Computed values

clean m-HfO2(-111), O atom (bonded to H and C, and to Hf of the surface) of intact adsorbed acetic acid, at a coverage of 0.76/nm²
functional: r2SCAN ΔSCF on r2SCAN+rVV10 geometries
remark: its lab check passed, but had no case like this; at best metastable, as a reacted form is lower
O 1s binding energy (referenced to the vacuum level of the adsorbate-free surface, calibrated to one measured line): 538.08 eV
ΔEB(O 1s) relative to the substrate line: 2.60 eV
initial-state component of the O 1s binding energy shift with respect to the substrate line: 1.40 eV
ΔBE_final(O 1s) vs. substrate peak: 1.20 eV

bare monoclinic ZrO2(-111), surface O atom (bonded to 3 Zr; 0.4 Å below the surface's top heavy atom; one of 6 alike)
functional: PBEsol ΔSCF on r2SCAN+rVV10 geometries
remark: its lab check passed, but had no case like this
O 1s CEBE (vs. vacuum, calibrated to one measured line): 535.07 eV
ΔEB(O 1s) relative to the substrate line: -0.27 eV

gaseous formic acid (HCOOH), O atom (bonded to H and C), gas phase, single molecule
functional: HSE06 ΔSCF on r2SCAN+rVV10 geometries
O 1s CEBE (vs. vacuum, calibrated to one measured line): 540.75 eV
shift in O 1s core ionisation energy relative to oxygen attached to 2 H in H2O gas: 0.85 eV

bare GaN(10-10), O atom (bonded to H and C; donating an H bond to N) of intact adsorbed acetic acid, coverage 1.01 per nm²
functional: HSE06 ΔSCF on r2SCAN+rVV10 geometries
remark: its lab check passed, but had no case like this; at best metastable, as a reacted form is lower
O 1s binding energy (referenced to the vacuum level of the adsorbate-free surface, calibrated to one measured line): 536.39 eV

TiN(111), with a full layer of O in the places of the next N, and H on one O in three, O atom (bonded to 2 O, and to Ti of the surface) of intact adsorbed O3, coverage 1.08 per nm²
functional: PBEsol ΔSCF on r2SCAN+rVV10 geometries
remark: its lab check passed, but had no case like this; an idealized termination; at best metastable, as a reacted form is lower; a bond of the surface opens
BE(O 1s) relative to the Fermi edge with single-line experimental calibration: 534.10 eV

bare cubic TaN(100), distorted, O atom (in C2H3O; bonded to C, and to Ta of the surface) of reacted acetic acid (split into C2H3O (on Ta) and OH (on Ta)), coverage 0.65 per nm²
functional: r2SCAN ΔSCF on r2SCAN+rVV10 geometries
remark: its lab check passed, but had no case like this; the thin slab distorts; the surface is metastable, as it has a lower form; the slab is probably too thin, so it may be 0.4 eV off; other products may be lower
BE(O 1s) relative to the Fermi edge with single-line experimental calibration: 531.53 eV

α-cristobalite SiO2 (101) with silanol number αOH = 4.9 nm⁻² (single silanols), O atom (in Cl3H2HfO3Ti; bonded to H and Hf; accepting an H bond from O) of the adsorbed product of the step Hf-O-H* + TiCl4 → Hf-O-TiCl3* + HCl (earlier: HfCl4 binds at O-H and loses Cl as HCl, then H2O replaces the grafted group's Cl with OH, releasing HCl (three times)), at a coverage of 0.61/nm²
functional: HSE06 ΔSCF on r2SCAN+rVV10 geometries
remark: its lab check passed, but had no case like this; the product may have lower forms
O 1s binding energy (referenced to the vacuum level of the adsorbate-free surface, calibrated to one measured line): 538.18 eV
ΔEB(O 1s) relative to the substrate line: 0.23 eV

clean amorphous InGaZnO4, surface O atom (bonded to 2 Zn, and to Cl of the adsorbate; 0.9 Å below the adsorbate-free surface's top heavy atom) beside reacted Cl2 (split into Cl (on Zn) and Cl (on O and Zn)), at a coverage of 0.86/nm²
functional: HSE06 ΔSCF on r2SCAN+rVV10 geometries
remark: its lab check passed, but had no case like this; one small patch, and a learned potential made the glass; other products may be lower; less sure, as electrons probably drifted into a level that the hole pulls down
O 1s binding energy (referenced to the vacuum level of the adsorbate-free surface, calibrated to one measured line): 538.66 eV
ΔEB(O 1s) relative to the substrate line: 2.61 eV